Computed values

| formula | symmetry | method | result |
|---|---|---|---|
| silver palladium bromide AgPdBr₅ | P1̄ | HSE06 | calculated minimum direct band gap 0.71 eV |
| lead hafnium titanium oxide Pb₂HfTiO₆ | P4mm | r2SCANh | calculated minimum direct band gap 3.98 eV; crystallographic density Dx 9.07 g/cc; energy relative to the most stable decomposition products 18 meV/atom |
| BeBaHBr₃ | P2₁/c | HSE06+D3 | calculated minimum direct band gap 5.29 eV; crystallographic density Dx 4.08 g/cc; energy relative to the most stable decomposition products 136 meV/atom |
| rubidium silver carbide Rb₂AgC₃ | R3m | r²SCAN | calculated minimum direct band gap 3.30 eV |
| K3CuO4 | Immm | r²SCAN | calculated minimum direct band gap 0.64 eV |
| YBO₃ | Cmcm | HSE06 | calculated minimum direct band gap 6.12 eV |
| YP₃O₉ | Cc | r2SCAN0 | calculated minimum direct band gap 8.85 eV; crystallographic density Dx 2.83 g/cc; energy relative to the most stable decomposition products 7 meV/atom |
| CrOF | I4/m | HSE06 | calculated minimum direct band gap 3.76 eV |